| crystal | functional | minimum Cu-Cu distance [Å] |
|---|---|---|
| the Σ29 (520)[001] symmetric tilt grain boundary in fcc Cu | r²SCAN | 2.30 |